Simulation summary

Q: What does HSE06 on r2SCAN geometries give for the 90° Shockley partial in aluminium arsenide (AlAs) [F-43m, cubic] (Burgers vector 1/6⟨112⟩, line along ⟨110⟩, glide plane (111), core structure: glide set, with the double-period reconstruction, dipole array with cores 20 Å apart) (remark: this method missed its lab check)?
A: The energy of the highest occupied state above the bulk valence band maximum, taken over both cores, for a bulk band gap of 2.09 eV is 0.77 eV and the energy of the lowest empty state with respect to the top of the bulk valence band, taken over both cores, at a bulk energy gap of 2.09 eV is 1.68 eV.

Q: What does harmonic transition-state theory on RPBE//rev-vdW-DF2 give for Ta(CH$_3$)$_3$Cl$_2$* + AlI$_2$* → Ta(CH$_3$)$_3$Cl* + AlClI$_2$* on Al$_3$Ta(110) (Al termination) (remark: only an estimate, as no saddle converged)?
A: The log10 of the backward rate constant in site⁻¹ s⁻¹ at 300 °C and unit coverages is 0.2.

Q: What does ωB97X-D3(BJ) give for gaseous ScCl3(OMe2)⁺ (doublet, cation of: trichloro(dimethyl ether)scandium)?
A: The largest chlorine–scandium–oxygen bond angle is 112 deg.

Task: estimate the PBEsol result for C on Ga's site in α-Ga2O3 [R-3c] (charge +1, C relaxed off the site).
Answer: C self-force constant along the softest principal axis 20.8 eV/Å², on-site force constant of C along the intermediate principal axis 63.1 eV/Å² and on-site force constant of C along the stiffest direction 63.1 eV/Å²

Q: What does PBE0-D3(BJ) give for the gas-phase reaction GeH → Ge + H?
A: The r(Ge-H), leaving ligand, reactant geometry is 1.597 Å, the Wiberg-Mayer bond order to the leaving group (total) is 0.99, the relaxed force constant of the cleaved bond, before cleavage is 208 N/m, the Bader fragment charge of the leaving ligand before dissociation is -0.42 e and the electronic dissociation energy to unrelaxed fragments is 276 kJ/mol.

Q: What does rev-vdW-DF2 give for CCHC(C)O/Mo(321)?
A: The shortest C–Mo bond length between adsorbate and surface is 2.04 Å, the shortest O–Mo bond length between adsorbate and surface is 2.14 Å, the longest C-C bond length in the adsorbate is 1.48 Å, the carbon–hydrogen bond length in the adsorbate is 1.10 Å and the carbon–oxygen bond length in the adsorbate is 1.39 Å.

Task: estimate the PBE0-D3(BJ) on r2SCAN+rVV10 geometries result for one H2O molecule in AlN in non-crystalline form (at one cell's lowest site, centred 1.77 Å from the nearest atom of the undisturbed glass, closest contact H to N 1.47 Å) (remark: not checked against measurements; a learned potential made the glass; bonds of the glass change; for the intact gas, which may also react with the glass).
Answer: binding energy of the dissolved species in the host (free gas as zero, negative if bound) 1.49 eV

Q: What does PBE0-D3(BJ)/SMD//B3LYP-D4 give for hydrolysis of the Si–O bond in the SiO$_2$ cluster model SiF$_3$-OSi(OSiH$_3$)$_3$ by H2O in aqueous solution (3 further explicit waters, in pure water, associative path) (remark: this method missed its lab check; the change with temperature is unreliable)?
A: The log10 of the per-bond transition state theory rate in s⁻¹ at 80 °C in pure H2O is 6.3 and the log10 of the per-bond transition state theory rate in s⁻¹ at 160 °C in pure H2O is 5.8.

Q: What does LDA give for Yb-doped wurtzite AlN with Yb on 4.17% of cation sites (stress-free, one quasi-random Al46Yb2N48 cell, uniform polarization reversal through the layered hexagonal structure) (remark: not checked against measurements)?
A: The polarization reversal barrier is 184.6 meV per formula unit, the energy of the polarization-reversed state with respect to the starting state, for a fixed dopant arrangement is 0.0 meV per formula unit and the P$_s$ = ΔP/2 along the c axis is 132.8 μC/cm2.

Task: estimate the HSE06 ΔSCF on r2SCAN+rVV10 geometries result for a Si atom (bonded to 3 Cl and Si, and to N of the surface) of intact adsorbed Si2Cl6 on β-Si3N4(0001) with 6.0 NH2 and 6.0 NH per nm² (coverage 0.67 per nm²) (remark: not checked against measurements).
Answer: chemical shift ΔE$_b$ of the silicon 2p3/2 binding energy relative to silicon bonded to 3 chlorine atoms and to silicon in Si$_2$Cl$_6$ vapour -2.59 eV

Q: What does RPBE//rev-vdW-DF2 give for SiCl$_2$I* → SiClI* + Cl* on the Si-terminated Mo$_3$Si(110) surface (remark: not checked against measurements)?
A: The Δ$_r$E for separately adsorbed species is 0.10 eV.

Q: What does r2SCAN+rVV10//rev-vdW-DF2 give for SiF$_4$ on the Si-terminated C49-TiSi$_2$(021) surface (a < c < b) (remark: the same calculation in rev-vdW-DF2 missed its lab check)?
A: The adsorption energy (negative values indicate binding) is -0.22 eV and the formation energy (gas-phase references: HF, SiH$_4$, H$_2$) is -5.76 eV.

Task: estimate the HSE06 on r2SCAN geometries result for an O atom (neighbours Ga at 1.86 Å (which has 5 O), Ga at 1.90 Å (5 O), In at 2.12 Å (4 O); 3.18 Å from the defect) at an O vacancy (charge +1; the missing O was bonded to 1 In and 3 Ga; nearest metals In at 2.0 Å, Ga at 2.1 Å, Ga at 2.2 Å, Ga at 2.4 Å and Ga at 3.1 Å) in non-crystalline In-Ga oxide of metal composition In:Ga = 1:2 (remark: not checked against measurements; a learned potential made the glass; this form is never the stable one in HSE06).
Answer: oxygen-17 isotropic hyperfine coupling (HFC) -88.0 MHz, principal ¹⁷O HFCC (smallest in magnitude) -75.0 MHz, intermediate-magnitude principal value of the ¹⁷O hyperfine tensor -75.0 MHz and principal ¹⁷O hyperfine coupling constant of largest magnitude -113 MHz

Q: What does r2SCAN+rVV10 give for a Zr atom (bonded to 3 N and 5 C, and to O of the surface) of intact adsorbed ZrCp(NMe2)3 on amorphous HfO$_2$ with 6.7 OH groups/nm² (coverage 0.84 per nm²) (remark: one small patch, and a learned potential made the glass; a bond of the surface opens)?
A: The minimum bond distance r$_{min}$(Zr–N) is 2.08 Å, the longest Zr–N bond length is 2.36 Å, the minimum bond distance r$_{min}$(Zr–C) is 2.52 Å, the longest Zr–C bond length is 2.72 Å, the bond length between adsorbate Zr and surface O is 2.14 Å and the height above the topmost non-hydrogen atom of the adsorbate-free surface is 2.0 Å.

Task: estimate the RPBE//rev-vdW-DF2 result for Al(CH$_3$)F$_2$/W(110) (remark: the same calculation in rev-vdW-DF2 missed its lab check on binding energies; some starts fell apart, so it may be short-lived).
Answer: free energy of adsorption with harmonic vibrational contributions at 200 °C and 10 Pa 0.21 eV, free energy of adsorption with harmonic vibrational contributions at 300 °C and 10 Pa 0.47 eV and free energy of adsorption with harmonic vibrational contributions at 400 °C and 10 Pa 0.74 eV

Task: estimate the DLPNO-CCSD(T)/CBS//B3LYP-D4 plus ωB97M-V/SMD solvation result for the solution-phase reaction HF + SiBr(SiH$_3$)$_3$ → HBr + SiF(SiH$_3$)$_3$ (solvent: water) (undissociated molecules at 1 mol/L in pure water, no explicit solvent) (remark: checked against only a few measurements; the continuum hydrates HF too weakly).
Answer: Gibbs free energy change for the reaction at 25 °C -0.7 kJ/mol